DFT results

Crystal & Symmetry & Case & Functional & Remark & Result \\
\hline
CrTaC2 (chromium tantalum carbide) & R-3m, No. 166 & manganese incorporated on the chromium sublattice, 14.3% Mn doping & optB86b-vdW & - & electronic density of states near the Fermi level (within about 0.4 eV) 0.553 states/eV per atom; spin polarization ratio near the Fermi energy 26.50 %; total spin magnetic moment of the cell 11.13 Bohr magnetons; highest spin magnetic moment among all atomic sites 2.017 Bohr magnetons \\
Zr3Cu4Si4 (zirconium copper silicide) & C2/m, No. 12 & tungsten incorporated on the zirconium sublattice (12-fold site), 1 out of 9 & PBEsol & - & ΔE_sub 2.64 eV \\
Rh5Co7 intermetallic & P3m1, No. 156 & iridium incorporated on the cobalt sublattice (site 1 of 7), 14.3% Ir doping & vdW-DF-cx & - & electronic density of states near the Fermi level (within about 0.4 eV) 1.273 states/eV per atom; spin polarization ratio near the Fermi energy -8.63 %; total spin magnetic moment of the cell 11.34 Bohr magnetons; highest spin magnetic moment among all atomic sites 1.767 Bohr magnetons \\
Sn2TiO4 (tin titanium oxide) & P4_2/mbc, No. 135 & silicon incorporated on the titanium sublattice, 1 out of 4 & r2SCAN & - & ΔE_sub 2.16 eV \\
RhTeBr & C2/m, No. 12 & - & r²SCAN+D3(BJ) & doubtful & electron band mass 0.40 m_0 \\
Ga5NAs4 & Imm2, No. 44 & neutral missing arsenic atom (site 2 of 2), 30-site supercell & HSE12s & - & electronic density of states near the Fermi level (within about 0.4 eV) 0.101 states/eV per atom \\
PtPd5Cu6 & Cmmm & (010) surface, 12.6 Å film & r2SCAN & - & average nearest-neighbor distance ⟨dNN⟩ 2.567 Å; slab thickness d between the centres of the outermost atoms 10.52 Å; shortest interatomic distance 2.559 Å \\
Ag2HgGeSSe3 & Cm, No. 8 & (010) slab, 4.1 Å thick & HSE06 & - & surface energy 0.32 J/m2 \\
CaScB4 & P6/mmm & (11-20) surface, 7.9 Å film & PBEsol & - & electronic density of states near the Fermi level (within about 0.2 eV) 0.352 states/eV per atom \\
GaAl2As3 & Pm & - & PBEsol & - & incompressibility 72 GPa \\
6R-TaSe2 & R3m & Hf substituting for Ta (site 2 of 2), 25% Hf & rVV10 & - & electronic density of states near the Fermi level (within about 0.4 eV) 0.532 states/eV per atom \\
ScHfSn intermetallic & P4/nmm, No. 129 & (100) slab, 12.5 Å thick & r2SCAN & - & electron work function 3.80 eV \\
Sc2AsS & R-3m, No. 166 & (11-20) slab, 13.1 Å thick & SevenNet-0 (machine-learned potential) & - & surface energy 0.88 J/m2 \\
LaY2ScP4 & P2/m & - & HSE06 & - & electronic density of states near the Fermi level (within about 0.4 eV) 0.060 states/eV per atom \\
La3Rh9B2Ge & P-3m1 & neutral B vacancy, 30-atom cell & HSE06 & - & electronic density of states near the Fermi level (within about 0.4 eV) 0.562 states/eV per atom \\
Nb3In & P4/mmm & (110) surface, 12.0 Å film & MACE-MPA-0 (machine-learned potential) & - & surface energy 1.59 J/m2 \\
LiCu3MnS4 (lithium copper manganese sulfide) & P-43m, No. 215 & neutral antisite copper on the manganese sublattice, 36-site supercell & PBEsol & - & avg. 1NN radial relaxation around the defect (+ outward, − inward) 0.128 Å; largest atomic shift in the host crystal 0.128 Å \\
Ba3Pd7In2 intermetallic & - & (100) thin film, with a thickness of about 14 Å, orientation given in the ordered crystal's own axes & v2-sregTM & doubtful: a label or description may not fit the structure that was computed & electron work function 3.40 eV \\
Hf4AuC2S & P-6m2, No. 187 & boron incorporated on the carbon sublattice, 1 out of 8 & rev-vdW-DF2 & doubtful: it includes the strain energy of another functional's geometry & ΔE_sub 0.89 eV \\
TiMoVO6 & P42nm & (100) surface, 9.4 Å film & LDA & doubtful: it includes the strain energy of another functional's geometry & surface energy 1.18 J/m2 \\
Ta4NbW & P4/mmm & (110) surface, 9.2 Å film & HISS+SOC & - & electron work function 5.02 eV \\
Ti5TaAl2C4 & P-3m1 & neutral Ti vacancy (site 3 of 3), 48-atom cell & HSE03 & - & electronic density of states near the Fermi level (within about 0.4 eV) 0.305 states/eV per atom \\
Y3Ga2SnGe (yttrium gallium tin germanide) & Cm, No. 8 & - & PBEsol & - & electronic density of states near the Fermi level (within about 0.4 eV) 0.572 states/eV per atom; polycrystalline shear modulus in the Voigt-Reuss-Hill approximation 43.89 GPa; E_Hill 110.6 GPa; Γ-point frequency of the computational cell's topmost phonon branch 254.7 cm⁻¹; ΔH_mix relative to Y3Ga2Ge2 (C2/m) and Y3Ga2Sn2 (C2/m) 5.560 meV/atom; Hill-averaged Poisson ratio 0.260 \\
La2Ag3GaAl4 & P-4m2 & Pb substituting for Ga, 1 in 4 & PBEsol & - & ΔE_sub 0.61 eV \\
RhSi2 & C2/m & Au substituting for Rh (site 2 of 2), 1 in 12 & PBEsol & - & electronic density of states near the Fermi level (within about 0.4 eV) 0.237 states/eV per atom \\
RhAuCuZn & F-43m & (110) surface, 4.3 Å film & HSE12s & doubtful: it includes the strain energy of another functional's geometry & surface energy 1.33 J/m2 \\
TiCo2Al3 intermetallic & P4/mmm, No. 123 & (110) slab, 9.9 Å thick & HSE06 & - & calculated E_gap 0.00 eV \\
Sc2InGaN4 (scandium indium gallium nitride) & Pmmm, No. 47 & neutral lithium interstitial, pure-element reservoirs, 32-atom supercell & PBEsol & - & ΔEf 1.63 eV \\
SrNiCuSi (strontium nickel copper silicide) & R3m, No. 160 & - & PBEsol & - & electronic density of states near the Fermi level (within about 0.2 eV) 0.456 states/eV per atom; mean magnitude of the group velocity on the Fermi surface 5.616 10⁵ m/s; polycrystalline shear modulus in the Voigt-Reuss-Hill approximation 36.90 GPa; E_Hill 95.62 GPa; elastic stiffness c11 190.4 GPa; elastic stiffness c12 64.86 GPa \\
PdCuZnAl & P4mm & (110) surface, 6.4 Å film & r²SCAN+D3(BJ) & - & electron work function 4.69 eV \\
AgZnGaS3 (silver zinc gallium sulfide) & Cm, No. 8 & (010) slab, 3.8 Å thick & HISS & - & calculated E_gap 3.81 eV \\
Cs5H4Br & C2/m, No. 12 & neutral missing cesium atom (next to 6 H), 30-site supercell & PBEsol+D3(BJ) & - & calculated largest eigenvalue gap in the neighborhood of the Fermi level 2.881 eV; calculated energy separation between the highest filled and lowest empty states 0.000 eV \\